First-principles data

crystal; symmetry; theory; largest local magnetic moment (spin contribution) [Bohr magnetons]
HfVO₄; P2₁/c, #14; DFT-HSE06; 0.848
NaMoIn₂F₆; P4/mmm, #123; DFT-r2SCAN; 2.552